DFT results

DFT-r2SCAN run on NbS₂V (space group #62) finished: mean Bader basin volume (Nb) = 14.1 Å³, mean Bader basin volume (V) = 10.5 Å³, mean Bader basin volume (S) = 19.4 Å³
DFT-r2SCAN run on Ru₄ThY₃ (space group #166) finished: mean Bader basin volume (Y) = 14.4 Å³, mean Bader basin volume (Th) = 21.1 Å³, mean Bader basin volume (Ru) = 24.1 Å³
r²SCAN+U run on Cs2CeGe2O6 (space group R-3m) finished: mean Bader basin volume (Cs) = 31.9 Å³, mean Bader basin volume (Ce) = 15.9 Å³, mean Bader basin volume (Ge) = 11.3 Å³, mean Bader basin volume (O) = 16.3 Å³
DFT-r2SCAN run on CV₂Zn (space group #160) finished: mean Bader basin volume (V) = 10.0 Å³, mean Bader basin volume (Zn) = 16.9 Å³, mean Bader basin volume (C) = 10.4 Å³
DFT-r2SCAN run on CuLiSe (space group #62) finished: mean Bader basin volume (Li) = 3.7 Å³, mean Bader basin volume (Cu) = 14.1 Å³, mean Bader basin volume (Se) = 29.1 Å³
DFT-r2SCAN run on Ag₂Pd₂Pt (space group #166) finished: mean Bader basin volume (Pd) = 15.3 Å³, mean Bader basin volume (Pt) = 16.4 Å³, mean Bader basin volume (Ag) = 15.9 Å³
DFT-r2SCAN run on AuCo₄Nb (space group #216) finished: mean Bader basin volume (Nb) = 13.4 Å³, mean Bader basin volume (Co) = 11.3 Å³, mean Bader basin volume (Au) = 18.6 Å³
DFT-r2SCAN run on BaCaP4O12 (space group P21/c) finished: mean Bader basin volume (Ba) = 24.9 Å³, mean Bader basin volume (Ca) = 12.2 Å³, mean Bader basin volume (P) = 2.9 Å³, mean Bader basin volume (O) = 16.9 Å³
DFT-r2SCAN run on Ag₃Ba₂GaZn₄ (space group #115) finished: mean Bader basin volume (Ba) = 27.0 Å³, mean Bader basin volume (Ag) = 25.2 Å³, mean Bader basin volume (Zn) = 19.5 Å³, mean Bader basin volume (Ga) = 22.7 Å³
DFT-r2SCAN run on Al₄Au₃Ca₂Mg (space group #115) finished: mean Bader basin volume (Ca) = 14.4 Å³, mean Bader basin volume (Mg) = 7.0 Å³, mean Bader basin volume (Au) = 37.5 Å³, mean Bader basin volume (Al) = 14.2 Å³
DFT-r2SCAN run on Cr₂H₉Na₃ (space group #164) finished: mean Bader basin volume (Na) = 9.3 Å³, mean Bader basin volume (Cr) = 11.3 Å³, mean Bader basin volume (H) = 10.7 Å³
DFT-r2SCAN run on Y2AgZn7 (space group P-4m2) finished: mean Bader basin volume (Y) = 16.8 Å³, mean Bader basin volume (Ag) = 21.8 Å³, mean Bader basin volume (Zn) = 17.9 Å³
r²SCAN+rVV10 run on C9H19Br2N3O5Pt (space group P-1) finished: mean Bader basin volume (N) = 13.0 Å³, mean Bader basin volume (H) = 5.2 Å³, mean Bader basin volume (Pt) = 14.0 Å³, mean Bader basin volume (C) = 7.7 Å³, mean Bader basin volume (O) = 16.2 Å³, mean Bader basin volume (Br) = 35.1 Å³
DFT-r2SCAN run on Ag₃Cl₂F₆Os (space group #12) finished: mean Bader basin volume (Ag) = 21.4 Å³, mean Bader basin volume (Os) = 10.6 Å³, mean Bader basin volume (Cl) = 27.6 Å³, mean Bader basin volume (F) = 13.9 Å³
DFT-r2SCAN run on CaZn3Sn4O12 (space group Im-3) finished: mean Bader basin volume (Ca) = 11.9 Å³, mean Bader basin volume (Zn) = 10.1 Å³, mean Bader basin volume (Sn) = 9.5 Å³, mean Bader basin volume (O) = 12.5 Å³
DFT-r2SCAN run on Ca₂Pd₃Sb₂ (space group #12) finished: mean Bader basin volume (Ca) = 14.1 Å³, mean Bader basin volume (Pd) = 22.8 Å³, mean Bader basin volume (Sb) = 27.9 Å³